Simulation summary

According to HSE06-D3(BJ)//r2SCAN+rVV10 with a ωB97M-V cluster correction, the etch step (*O)3Si(OCH3) + H2O(g) → (*O)2Si(OCH3)(OH) + *OH (H2O breaking the Si-O back bond) on α-cristobalite SiO2(101) with a surface OCH3 density of 4.9 nm⁻² (1.63 nm² slab model) (remark: not checked against measurements) has an initial-state adsorption energy Ead (negative for binding) of -0.38 eV and a ΔE_rxn from isolated reactants to product of 0.32 eV.

According to RPBE//r2SCAN+rVV10, the etch step CH3Cl(g) → CH3 (on 1 P) + Cl (on 1 Ga) (CH3Cl breaking its C-Cl bond) on clean GaP(110) (A = 1.25 nm² per surface cell) (remark: not checked against measurements) has a binding energy of the reactant on the surface before reaction (negative if bound) of 0.06 eV and a reaction energy referenced to the separated reactants of -1.03 eV.

According to r2SCAN+rVV10, the reaction PH2C(CH3)3(g) → PH2* + C(CH3)3* (dissociative adsorption) at the two atoms of one dimer (bare Ge and bare Ge) on otherwise H-covered Ge(001)-2×1 (2.56 nm² cell) (remark: not checked against measurements) has a pre-reaction adsorption energy, negative when bound of -1.51 eV and an energy of reaction, from isolated reactants to product of -2.06 eV.

According to HSE06-D3(BJ)//r2SCAN+rVV10, the etch step (*Si)3CH + CH3(g) → (*Si)3C• + CH4(g) (CH3• taking H) on 4H-SiC(000-1), with one H on each top C atom (0.98 nm² cell) (remark: not checked against measurements; on the hexagonally stacked one of this polytype's two terraces) has an initial-state adsorption energy Ead (negative for binding) of -0.15 eV, a reaction energy from separated reactants to separated products of -0.30 eV, an energy of reaction from infinitely separated reactants to surface-bound products prior to desorption of -0.46 eV and a desorption energy of the gas-phase product of 0.17 eV.

At the RPBE//r2SCAN+rVV10 level, the etch step (*Si)(*SiH)2Si(CH3) + HCl(g) → (*Si)(*SiH)SiCl(CH3) + *SiH2 (HCl breaking the Si-Si chain bond) on H-terminated Si(110) (one H per surface Si atom) (1.25 nm² slab model) (remark: not checked against measurements) shows an initial-state adsorption energy Ead (negative for binding) of 0.03 eV, a ΔE_rxn from isolated reactants to product of 1.74 eV and a net energy change from non-interacting reactants to product at the preferred site among those tested of 1.50 eV.

At the RPBE//r2SCAN+rVV10 level, the reaction AlMe2(OiPr) → AlMe(OiPr)* + Me* (dissociative adsorption) on clean (110) surface of Ta (lateral cell area of 1.23 nm²) (remark: not checked against measurements) shows a pre-reaction adsorption energy, negative when bound of -1.25 eV, an energy of reaction, from isolated reactants to product of -1.72 eV and a product energy referenced to the separated reactants, at the energetically preferred site found of -1.61 eV.

At the HSE06-D3(BJ)//r2SCAN+rVV10 level, the reaction O-H* + InCl3 → O-InCl2* + HCl (first ligand exchange) on hydroxylated m-HfO2(-111) slab carrying 2.3 terminal OH and 2.3 bridging OH groups per square nanometre (lateral cell size 1.31 nm²) (remark: not checked against measurements) shows a reactant Ead (negative for exothermic adsorption) of -2.95 eV, a reaction energy from separated reactants to separated products of -0.78 eV, a reaction energy at the best site found, after byproduct desorption and relative to the separated reactants of -1.08 eV, a net energy change for adsorption plus surface reaction, starting from separated reactants and excluding product desorption of -1.13 eV and a desorption energy of the gas-phase product of 0.35 eV.

According to rev-vdW-DF2//r2SCAN+rVV10, the etch step CCl4(g) → CCl3 (on 2 Ni) + Cl (on 1 Ni), where the CCl3 is held only through its Cl, with no bond from its C to the surface (CCl4 breaking its C-Cl bond) on clean NiO(100) (A = 1.38 nm² per surface cell) (remark: not checked against measurements; no Hubbard U) has a binding energy of the reactant on the surface before reaction (negative if bound) of -0.69 eV, a reaction energy referenced to the separated reactants of -0.51 eV and a reaction energy of the same dissociation from separated reactants to the lowest-energy product found (bonding may differ from the equation) of -1.80 eV.

According to HSE06-D3(BJ)//r2SCAN+rVV10, the reaction O-H* + WF6 → O-WF5* + HF (first ligand exchange) on chlorinated α-Al2O3(0001) with 5.1 terminal Cl and 5.1 bridging OH per nm² (lateral cell size 1.37 nm²) (remark: not checked against measurements; includes a rearrangement of the surface) has a reactant Ead (negative for exothermic adsorption) of -0.38 eV.

According to rev-vdW-DF2//r2SCAN+rVV10, the etch step (*N)2(*NH)Si(NH2) + HCl(g) → (*N)2(*NH)SiCl + NH3(g) (HCl replacing NH2) on β-Si3N4(0001) with surface densities of 6.0 NH2/nm² and 6.0 NH/nm² (A = 1.50 nm² per surface cell) (remark: not checked against measurements; a proton is already shared or passed in the adsorbed state) has a binding energy of the reactant on the surface before reaction (negative if bound) of -0.95 eV.

According to r2SCAN+rVV10, the reaction O-ZnCl* + H2O → O-Zn(OH)* + HCl (co-reactant's ligand exchange; following O-H* + ZnCl2 → O-ZnCl* + HCl; the grafted Zn is bonded to one O and one OH of the surface) on hydroxylated rutile-SnO2(110) carrying 4.7 terminal OH nm⁻² and 4.7 bridging OH nm⁻² (lateral cell area of 1.29 nm²) (remark: not checked against measurements; sensitive to the slab's thickness) has a pre-reaction adsorption energy, negative when bound of -1.18 eV and an E(separated products, best site found) − E(separated reactants) of 1.05 eV.

According to RPBE//r2SCAN+rVV10, the reaction H2(g) + CH3* → H* + CH4(g) (exchange with a surface group; the molecule's H atom bonds to the surface group's C atom, and the rest of the molecule stays on the surface) at a surface In atom on otherwise adsorbate-free InP(110) surface (co-adsorbed H on an adjacent P, slab supercell with 1.47 nm² surface area per side) (remark: not checked against measurements) has a pre-reaction adsorption energy, negative when bound of 0.06 eV, a reaction energy from separated reactants to separated products of -0.26 eV, an E_rxn with the gaseous product still adsorbed, relative to the separated reactants of -0.13 eV and a desorption energy of the gaseous product of -0.13 eV.

According to r2SCAN+rVV10, the reaction InMe3 → InMe2* + Me* (dissociative adsorption) on bare rutile TiO2(110) (1.15 nm² cell) (remark: not checked against measurements; sensitive to the slab's thickness) has a pre-reaction adsorption energy, negative when bound of -1.05 eV, an energy of reaction, from isolated reactants to product of -1.30 eV and a product energy referenced to the separated reactants, at the energetically preferred site found of -1.63 eV.

According to r2SCAN+rVV10, the etch step CF4(g) → CF3 (on 3 Ni) + F (on 2 Ni) (CF4 breaking its C-F bond) on adsorbate-free Ni(100) (A = 0.96 nm² per surface cell) (remark: not checked against measurements) has a binding energy of the reactant on the surface before reaction (negative if bound) of -0.22 eV and a reaction energy referenced to the separated reactants of -1.33 eV.

At the RPBE//r2SCAN+rVV10 level, the reaction NH3 → NH2* + H* (dissociative adsorption) on 2D h-BN (one layer) (lateral cell size 1.35 nm²) (remark: not checked against measurements) shows a reactant Ead (negative for exothermic adsorption) of 0.07 eV and a reaction energy ΔEr with respect to the isolated reactants of 1.88 eV.

At the rev-vdW-DF2//r2SCAN+rVV10 level, the reaction Sb(CH3)3(g) → Sb(CH3)2* + CH3* (dissociative adsorption; Sb(CH3)2 goes to the As atom and CH3 to the Ga atom) at a threefold atom at the trench's edge and the dimer atom that it bears (bare Ga and bare As) on clean β2(2×4) reconstruction of GaAs(001) (lateral cell area of 2.55 nm²) (remark: not checked against measurements) shows a pre-reaction adsorption energy, negative when bound of -0.99 eV and an energy of reaction, from isolated reactants to product of -1.16 eV.